Calculations on Ce3ThO8 (Cmmm) with HSE06 yield a calculated band gap of 3.43 eV.
With an optimally tuned hybrid with spin-orbit coupling, we obtain for Ag2HgS2 (No. 12) a calculated band gap of 2.01 eV.
With PBE, we obtain for indium orthophosphate (No. 82) a calculated band gap of 3.36 eV. Experiment gives InPO4 (orthorhombic, Cmcm) a band gap of 4.5 eV.
With HSE06, we obtain for TlAuF4 (No. 140) a calculated band gap of 2.64 eV.
With PBE0, we obtain for palladium difluoride (No. 141) a calculated band gap of 4.22 eV.
With r2SCAN+rVV10, we obtain for P3BrCl14 (No. 87) a calculated band gap of 2.14 eV.
With G0W0 with spin-orbit coupling, we obtain for TlAg(NO2)2 (No. 12) a calculated band gap of 3.03 eV.
Calculations on Cs2Cd3SnAs4 (Ibam) with r2SCAN+rVV10 yield a calculated band gap of 0.64 eV.
Calculations on BaPdO2 (No. 123) with HSE06 yield a calculated band gap of 0.00 eV.
With HSE06, we obtain for Li4CoMn2N3 (No. 5) a calculated band gap of 1.40 eV.
With HSE06, we obtain for silicon(IV) oxide (No. 87) a calculated band gap of 8.51 eV. As measured, SiO2 (amorphous, fused silica) has a band gap of 8.9 eV.
Calculations on dilithium telluride (No. 194) with HSE06 yield a calculated band gap of 2.79 eV.
Calculations on HgNiMn2O6 (No. 148) with PBE yield a calculated band gap of 0.81 eV.
Calculations on KCr2Te2 (No. 139) with PBE yield a calculated band gap of 0.00 eV.
Calculations on Ba11Ta4V4O31 (No. 166) with an optimally tuned hybrid with spin-orbit coupling yield a calculated band gap of 5.15 eV.
Calculations on copper tetraiodomercurate (No. 121) with DD-r2SCANH with spin-orbit coupling yield a calculated band gap of 1.60 eV.